DFT results

compound & symmetry & case & functional & remark & result \\
\hline
awaruite (FeNi3) & - & (111) surface, film thickness 8.1 Å & DFT-PBEsol & doubtful & electron spin polarization in an energy window around E_F -64.85 % \\
α′-CoFe & - & (110) surface, film thickness 7.9 Å & DFT-PBEsol & doubtful & electron spin polarization in an energy window around E_F -56.53 % \\
Heusler Co2MnSi & - & mercury atom occupying a silicon lattice site (HgSi), 1 of 8 replaced & PW91 & doubtful: the average over energy may be far from the value at the Fermi level itself, and can even change the other way & electron spin polarization in an energy window around E_F 53.46 % \\
Fe2Ni2B3 & C2/c & phosphorus atom occupying a boron lattice site (PB) (10-fold site), 16.7% P substitution & DFT (LDA) & - & electron spin polarization in an energy window around E_F -17.79 %; total spin magnetic moment of the cell 3.085 μB; maximum site-projected spin moment 1.550 μB \\
Zr3Mn8Al & P3m1 & - & DFT-PBEsol & doubtful: differences from other cells or methods may come from unequal k-meshes, smearings or other settings & electron spin polarization in an energy window around E_F 3.50 %; maximum site-projected spin moment 0.916 μB \\
L10 NiFe & P4/mmm & (110) surface, film thickness 10.5 Å & DFT-PBEsol & doubtful & electron spin polarization in an energy window around E_F -61.29 % \\
rhodium & - & slab model of the (11-20) surface, about 8 Å thick, with cobalt in place of the outermost rhodium & DFT-PBE & - & electron spin polarization in an energy window around E_F -24.97 %; maximum site-projected spin moment 2.184 μB \\